Simulation summary

The reaction GeCl2(g) + H* → GeHCl2* (insertion in a surface bond) at a surface Si atom on hydrogen-terminated Si(001)-2×1 surface (2.36 nm² supercell) was studied in r2SCAN+rVV10, where its change in zero-point energy from the adsorbed initial state to the transition state equals -0.02 eV, its ΔZPE (separated reactants → transition state) equals -0.02 eV, its vibrational zero-point contribution to the adsorption energy ΔE_ads in the pre-reaction complex equals 0.01 eV and its zero-point correction to the reaction energy (from the separated reactants to the product) equals 0.04 eV.